Hf1 N1 [Fm-3m, cubic], dissolved Mg, rich limits from the elemental reference phases or the onset of spontaneous vacancy formation, neglecting secondary compound phases
functional: PBEsol on r²SCAN geometries
remark: not checked against measurements
equilibrium interstitial diffusion activation energy Q in the Hf-rich limit, measured from its lowest-energy site: 10.88 eV
equilibrium interstitial diffusion activation energy Q in the N-rich limit, measured from its lowest-energy site: 12.78 eV

N1 V1 [P-6m2, hexagonal], dissolved Mo, rich limits from the elemental reference phases or the onset of spontaneous vacancy formation, neglecting secondary compound phases
functional: optB86b-vdW on r²SCAN geometries
remark: not checked against measurements; this route is in doubt
equilibrium interstitial diffusion activation energy Q in the V-rich limit, measured from its lowest-energy site: 11.63 eV
equilibrium interstitial diffusion activation energy Q in the N-rich limit, measured from its lowest-energy site: 14.36 eV

Si1 Ti1 [Pnma, orthorhombic], dissolved Zn, rich limits from the elemental reference phases or the onset of spontaneous vacancy formation, neglecting secondary compound phases
functional: DFT (r2SCAN)
remark: not checked against measurements
equilibrium interstitial diffusion activation energy Q in the Ti-rich limit, measured from its lowest-energy site: 6.36 eV
equilibrium interstitial diffusion activation energy Q in the Si-rich limit, measured from its lowest-energy site: 4.75 eV

B2 Ti1 [P6/mmm, hexagonal], dissolved Li, rich limits from the elemental reference phases or the onset of spontaneous vacancy formation, neglecting secondary compound phases
functional: PBEsol on r²SCAN geometries
remark: not checked against measurements; may not be converged with the cell's size; this route is in doubt
equilibrium interstitial diffusion activation energy Q in the Ti-rich limit, measured from its lowest-energy site: 3.25 eV
equilibrium interstitial diffusion activation energy Q in the B-rich limit, measured from its lowest-energy site: 6.64 eV

C1 W1 [P-6m2, hexagonal], dissolved Sn, rich limits from the elemental reference phases or the onset of spontaneous vacancy formation, neglecting secondary compound phases
functional: PBEsol on r²SCAN geometries
remark: not checked against measurements
equilibrium interstitial diffusion activation energy Q in the W-rich limit, measured from its lowest-energy site: 10.44 eV
equilibrium interstitial diffusion activation energy Q in the C-rich limit, measured from its lowest-energy site: 10.94 eV

Ni2 Si1 [Pnma, orthorhombic], dissolved V, rich limits from the elemental reference phases or the onset of spontaneous vacancy formation, neglecting secondary compound phases
functional: RPBE on r²SCAN geometries
remark: not checked against measurements
equilibrium interstitial diffusion activation energy Q in the Ni-rich limit, measured from its lowest-energy site: 4.25 eV
equilibrium interstitial diffusion activation energy Q in the Si-rich limit, measured from its lowest-energy site: 4.36 eV

C1 Ta2 [P-3m1, trigonal], dissolved Zn, rich limits from the elemental reference phases or the onset of spontaneous vacancy formation, neglecting secondary compound phases
functional: DFT (r2SCAN)
remark: not checked against measurements
equilibrium interstitial diffusion activation energy Q in the Ta-rich limit, measured from its lowest-energy site: 5.48 eV
equilibrium interstitial diffusion activation energy Q in the C-rich limit, measured from its lowest-energy site: 6.57 eV

Pd2 Si1 [P-62m, hexagonal], dissolved Al, rich limits from the elemental reference phases or the onset of spontaneous vacancy formation, neglecting secondary compound phases
functional: optB86b-vdW on r²SCAN geometries
remark: not checked against measurements; this route is in doubt
equilibrium interstitial diffusion activation energy Q in the Pd-rich limit, measured from its lowest-energy site: 5.15 eV
equilibrium interstitial diffusion activation energy Q in the Si-rich limit, measured from its lowest-energy site: 3.32 eV